Computed values

| Formula | Symmetry | System | Theory | Remark | Result |
|---|---|---|---|---|---|
| Pb2CGe(11-20) surface | #160 | film thickness 6.1 Å | DFT (PBEsol) | doubtful: the cells may differ in a second way, such as a distortion that only some of them made, so their differences needn't come from the stated change | density of states within about 0.2 eV of the Fermi level 0.329 states/eV per atom |
| BaSr3F4I4 | #107 | - | DFT (PBE) | doubtful | hole mass (harmonic mean over directions) 0.998 m_e |
| LiAg2(0001) surface | #164 | film thickness 20.6 Å | r2SCAN meta-GGA | doubtful: it includes the strain energy of another functional's geometry | surface energy 0.74 J/m2 |
| Nb4N5 | #87 | - | PET-OMAD-S (machine-learned potential) | - | formation energy -1.25 eV/atom |
| SeS2 | #5 | - | r²SCAN+D3(BJ) | doubtful: it relaxed to a cell whose proportions differ from the given one's by over 8% | electron effective mass 0.87 m_e |
| beta-MnO2 | #136 | - | DFT (PBE) | not the ground state | magnetic moment 1.00 μB/atom |
| Nb2SeS3Br4 | #8 | sheet, N = 2 layers | optB88-vdW | - | ionization potential 5.68 eV |
| Mg2SnGeN4 | #7 | C_N center (site 4 of 4), 12.5% C doping | HSE06@PBE | doubtful | calculated widest gap near the Fermi level 1.397 eV |